formula  symmetry  method  result
BaLa4Al3Si7  P-6m2  DFT (r2SCAN)  calculated density 4.60 g/cm³; E_hull (compound itself excluded from the hull) 41 meV/atom; cohesive energy 4.72 eV atom⁻¹; density of states at the Fermi energy 0.46 per eV per atom
Sr2AlNbO6  Fm-3m  hybrid DFT (HSE06)  theoretical energy gap 4.61 eV